DFT results

HSE12s predicts that Y$_{2}$Ni$_{3}$ (Cmce) has a calculated band gap E$_{g}$ of 0.00 eV.
Experimentally, FeSi (P213) has a band gap of 0.04 eV (approximate, correlated semiconductor, low-temperature gap). r2SCAN+rVV10 gives B20 iron monosilicide a calculated maximum gap around the Fermi energy of 0.332 eV and a calculated electronic gap between occupied and empty levels of 0.332 eV.
SevenNet-l3i5+D3(BJ) (machine-learned potential) predicts that Ta substituting for Se in beta-GaSe (P63/mmc) (1 in 16) has a ΔE$_{sub}$ of 3.83 eV.
SevenNet-0 (machine-learned potential) predicts that monoclinic TlSO2F (P21/m) has a Hill shear modulus of 6.11 GPa, an E$_{Hill}$ of 16.43 GPa, a maximum phonon frequency at Γ (simulation cell) of 1061 cm⁻¹, a Poisson's ratio ν$_{H}$ in the Hill approximation of 0.344, a longitudinal wave speed c$_{L}$ in a polycrystal of 2.346 km s⁻¹ and an aggregate shear-wave velocity V$_{S}$ of 1.145 km s⁻¹.
PBEsol+D3 gives P on the O site (P$_\text{O}$) in gold oxychloride (R$\bar{3}$) (1 in 12) (remark: doubtful: it includes the strain energy of another functional's geometry) a ΔE$_{sub}$ of 1.15 eV.
WC gives Hf on the Zr site (Hf$_\text{Zr}$) (8-fold site) in ZrNiCuAl (P$\bar{6}$m2) (1 in 8) (remark: doubtful: it includes the strain energy of another functional's geometry) a ΔE$_{sub}$ of -0.01 eV.
r2SCAN predicts that Na on the Ag site (Na$_\text{Ag}$) in Ba$_{2}$AgO$_{3}$ (Immm) (1 in 5) has a near-Fermi-level density of states (DOS, window half-width ≈ 0.4 eV) of 0.106 states/eV per atom.
LDA gives the (110) surface plane of RhZnSb (F$\bar{4}$3m) (4.3 Å film) a calculated band gap E$_{g}$ of 0.00 eV.
HSE06 predicts that the (010) surface of HgZn3Te4 (Cm) (10.9 Å film) has a calculated direct gap E$_{g}$,dir of 2.018 eV.
r2SCAN gives Y on the Sc site (Y$_\text{Sc}$) (4-fold site) in Sc$_{3}$Al$_{3}$N$_{2}$O$_{6}$ (C2/m) (1 in 6) an a of 10.33 Å, a cell length b of 5.969 Å, a lattice parameter c of 6.053 Å, an average distance from the impurity site to the 4 nearest atoms of 2.125 Å and a change in cell volume per atom of 2.163 %.
r2SCAN predicts that a neutral Mo vacancy in MgSc2MoO6 (R3) (40-atom cell) has a net spin magnetisation per cell of 2 Bohr magnetons and a largest atomic spin magnetic moment of 0.372 Bohr magnetons.
HSE06 predicts that Pd on the Zn site (Pd$_\text{Zn}$) in ZnV$_{2}$O$_{4}$ (I4$_{1}$/amd) (1 in 4) (remark: not the ground state) has a near-Fermi-level density of states (DOS, window half-width ≈ 0.4 eV) of 0.009 states/eV per atom, a net spin magnetisation per cell of 14 Bohr magnetons and a largest atomic spin magnetic moment of 1.637 Bohr magnetons.
r2SCAN+D3(BJ) gives Y$_{2}$ZnGe (C2/m) a near-Fermi-level density of states (DOS, window half-width ≈ 0.4 eV) of 0.477 states/eV per atom.
HSE06 gives Mo substituting for La in LaTaO4 (Cmc21) (1 in 4) (remark: doubtful: differences from other cells or methods may come from unequal k-meshes, smearings or other settings) a largest atomic spin magnetic moment of 1.870 Bohr magnetons.
rVV10 gives a neutral B vacancy (site 2 of 3) in Al2B5N7 (Cm) (42-atom cell) an average outward displacement of the defect's nearest neighbors of -0.057 Å and a maximum host-atom displacement of 0.486 Å.
r2SCAN+rVV10 gives the (11$\bar{2}$0) surface plane of Ba$_{4}$Rh$_{2}$AuZn (P$\bar{6}$m2) (11.3 Å film) an E$_{surf}$ of 0.64 J m⁻².
PBEsol gives TiPtGa (P6$_{3}$/mmc) a near-Fermi-level density of states (DOS, window half-width ≈ 0.4 eV) of 0.649 states/eV per atom.
PBEsol predicts that Ca on the In site (Ca$_\text{In}$) in wolframite indium tantalate (P2/c) (1 in 4) has a ΔE$_{sub}$ of -1.27 eV.
HSE06 predicts that a nanosheet of PtNb$_{2}$Te$_{6}$ (C2/m) (2 layers) has a calculated band gap E$_{g}$ of 0.00 eV.
r2SCAN+rVV10 gives the (110) surface plane of TaCoCuAl (F$\bar{4}$3m) (8.4 Å film) an electron work function of 4.78 eV.
r2SCAN gives the (010) surface plane of Fe$_{2}$Hf$_{3}$Si$_{4}$ (C2/m) (7.8 Å film) a near-Fermi-level density of states (DOS, window half-width ≈ 0.2 eV) of 0.493 states/eV per atom, a DOS spin polarization near E$_{F}$ of -11.88 % and a largest atomic spin magnetic moment of 2.542 Bohr magnetons.
r2SCAN predicts that In2PAs (Pca21) has an a of 7.348 Å, a cell length b of 7.355 Å, a lattice parameter c of 7.339 Å, a mass per unit volume of 5.619 g/cm³, a mean distance to the closest neighbouring atom of 2.572 Å and a smallest interatomic separation of 2.538 Å.
PBEsol predicts that Mg$_{6}$ZnHg$_{3}$S$_{2}$Te$_{8}$ (Cm) has a calculated band gap E$_{g}$ of 0.00 eV.
LDA gives a nanosheet of CaMgSbI an IP of 5.39 eV.
PBEsol gives the (100) surface plane of In$_{5}$N$_{2}$PAs$_{2}$ (Imm2) (5.9 Å film) a CBM depth below vacuum of 4.41 eV.
As measured, Ag (Fm-3m) has a work function of 4.3 eV (bulk). PBEsol predicts that the (10$\bar{1}$1) surface plane of 4H-elemental silver (6.6 Å film) has an electron work function of 4.57 eV.
BEEF-vdW predicts that CoCu$_{3}$In$_{6}$ (P3m1) has a near-Fermi-level density of states (DOS, window half-width ≈ 0.2 eV) of 0.337 states/eV per atom.
PBEsol predicts that the (010) surface plane of B$_{3}$PAsSb (Cm) (5.1 Å film) has an E$_{surf}$ of 1.57 J m⁻².
r2SCAN predicts that CaAgF4 (I41/a) has a formation energy from the elements of -2.69 eV atom⁻¹.
HSE06 predicts that a neutral Al-site vacancy (V$_\text{Al}$) (5-fold site) in SrPtAl$_{6}$ (P4/mmm) (32-atom cell) has a near-Fermi-level density of states (DOS, window half-width ≈ 0.4 eV) of 0.274 states/eV per atom.
BEEF-vdW gives the (10$\bar{1}$0) surface plane of NaRhS$_{2}$ (P$\bar{3}$m1) (9.3 Å film) an IP of 5.08 eV.
LDA predicts that HfTa$_{2}$TiSi$_{2}$ (Pmc2$_{1}$) has a near-Fermi-level density of states (DOS, window half-width ≈ 0.4 eV) of 0.581 states/eV per atom.